Simulation summary

Compound; Space group; System; Functional; Remark; Result
bare wurtzite ZnO(10-10); -; reaction ZnCl2(CH3CN)2* + 2 H* (on O) → Zn vacancy holding 2 H + ZnCl2(CH3CN)2(g) at a top Zn atom (originally bonded to 3 O), 1.34 nm² cell; RPBE//r2SCAN+rVV10; "not checked against measurements; a state may be metastable"; energy to desorb the etch product 1.04 eV
TaSi2; P6222; Ga substituting for Si at the (0001) stacking fault, with a shift of 1/6[2-1-10]; RPBE on r2SCAN geometries; not checked against measurements; E_seg at the site nearest the fault plane, negative for binding 0.030 eV